First-principles data

## tetragonal Sc2InAlN4 (space group P4mm), (110) face, film 11.1 angstroms in thickness
PBEsol results
surface energy: 1.0 J/m2

## SrPt2As2 (space group P21/c), (010) surface, 8.9 Å film
mBEEF results
remark: doubtful: it includes the strain energy of another functional's geometry
surface energy: 0.6 J/m2

## monoclinic Cs4RhO4 (space group C2/m), (010) face, film 9.9 angstroms in thickness
PBEsol results
surface energy: 0.4 J/m2

## orthorhombic Pd3InSn2 (space group Cmcm), (100) face, film 12.2 angstroms in thickness
AM05 results
remark: doubtful: it includes the strain energy of another functional's geometry
surface energy: 1.2 J/m2

## orthorhombic EuIrSn2 (space group Cmcm), (001) face, film 11.2 angstroms in thickness
HSE06 results
remark: doubtful: it includes the strain energy of another functional's geometry
surface energy: 1.0 J/m2

## tetragonal Cr2Mn3Al (space group P4/mmm), (110) face, film 4.0 angstroms in thickness
MACE-MPA-0 (machine-learned potential) results
surface energy: 2.2 J/m2

## orthorhombic NbNiGe (space group Pnma), (010) face, film 7.5 angstroms in thickness
HSE06 results
remark: doubtful: it includes the strain energy of another functional's geometry
surface energy: 2.5 J/m2

## cubic RuPdAs (space group F-43m), (110) face, film 6.1 angstroms in thickness
PET-MAD-S 1.6 (machine-learned potential) results
surface energy: 1.6 J/m2

## monoclinic CdZn2O3 (space group Cc), (010) face, film 15.1 angstroms in thickness
BEEF-vdW results
remark: doubtful: it includes the strain energy of another functional's geometry
surface energy: 0.9 J/m2

## tetragonal Pb3Sn2S4Se (space group I4mm), (100) face, film 8.3 angstroms in thickness
PBEsol results
surface energy: 0.3 J/m2

## tetragonal Ta2Mn (space group I4/mmm), (001) face, film 4.8 angstroms in thickness
MACE-MPA-0 (machine-learned potential) results
surface energy: 2.8 J/m2

## MoCoNi2Si5 (space group I-4m2), (100) surface, 7.5 Å film
LDA results
remark: doubtful: it includes the strain energy of another functional's geometry
surface energy: 2.0 J/m2

## orthorhombic MgY3Pd2CuAl2 (space group Amm2), (110) face, film 3.8 angstroms in thickness
HSE06 results
remark: doubtful: it includes the strain energy of another functional's geometry
surface energy: 1.4 J/m2

## tetragonal LaRhGeO (space group P4/nmm), (101) face, film 11.1 angstroms in thickness
MS0 results
remark: doubtful: it includes the strain energy of another functional's geometry
surface energy: 1.3 J/m2

## RbKCdO2 (space group I4mm), (110) surface, 11.3 Å film
r2SCAN results
surface energy: 0.2 J/m2

## tetragonal Ni3InAl2 (space group P4/mmm), (101) face, film 11.1 angstroms in thickness
r2SCAN+rVV10 results
surface energy: 2.2 J/m2

## trigonal Cs2ThI6 (space group P-3m1), (10-10) face, film 14.5 angstroms in thickness
r2SCAN+rVV10 results
surface energy: 0.1 J/m2

## SmAu2Si2 (space group I4/mmm), (100) surface, 4.3 Å film
PBEsol results
surface energy: 1.2 J/m2

## orthorhombic TaW3Mo4 (space group Immm), (010) face, film 11.2 angstroms in thickness
PET-MAD-S 1.6 (machine-learned potential) results
surface energy: 3.1 J/m2

## rhombohedral Cs4ZnAs2 (space group R-3m), (11-20) face, film 15.4 angstroms in thickness
optB88-vdW results
remark: doubtful: it includes the strain energy of another functional's geometry
surface energy: 0.4 J/m2

## trigonal Mg6Pd2Zn (space group P-3m1), (11-20) face, film 9.2 angstroms in thickness
HSE06 results
remark: doubtful: it includes the strain energy of another functional's geometry
surface energy: 0.9 J/m2

## Heusler TiNi2Ga, (110) face, film 8.2 angstroms in thickness
SevenNet-l3i5 (machine-learned potential) results
surface energy: 1.3 J/m2

## tetragonal BaAg2BiAs (space group P4/nmm), (100) face, film 9.4 angstroms in thickness
TM results
remark: doubtful: it includes the strain energy of another functional's geometry
surface energy: 0.7 J/m2

## La2YRhPd2Sn3 (space group Amm2), (010) surface, 13.1 Å film
MACE-MPA-0 (machine-learned potential) results
surface energy: 1.0 J/m2

## PtAu3 (space group P4/mmm), (110) surface, 4.1 Å film
PET-OMat-S (machine-learned potential) results
surface energy: 1.1 J/m2

## RbBeCl3 (space group Cmc21), (010) surface, 20.6 Å film
PET-OMAD-S (machine-learned potential) results
surface energy: 0.1 J/m2

## monoclinic CsAgTeS3 (space group P21/c), (001) face, film 8.2 angstroms in thickness
LDA results
remark: doubtful: it includes the strain energy of another functional's geometry
surface energy: 0.4 J/m2

## tetragonal SrZn2GeSi (space group I4mm), (100) face, film 8.7 angstroms in thickness
PBEsol results
surface energy: 0.9 J/m2

## tetragonal Fe2AlSi (space group P4/mmm), (110) face, film 7.9 angstroms in thickness
MACE-MPA-0 (machine-learned potential) results
surface energy: 1.8 J/m2

## monoclinic Ca3Co4Ga2 (space group C2/m), (001) face, film 7.7 angstroms in thickness
r2SCAN results
surface energy: 1.1 J/m2

## hexagonal MoNiAs (space group P-62m), (10-10) face, film 15.5 angstroms in thickness
r2SCAN+rVV10 results
remark: doubtful: it includes the strain energy of another functional's geometry
surface energy: 2.1 J/m2

## trigonal Ni3Cu2Al (space group P-3m1), (0001) face, film 12.3 angstroms in thickness
r2SCAN+rVV10 results
surface energy: 2.4 J/m2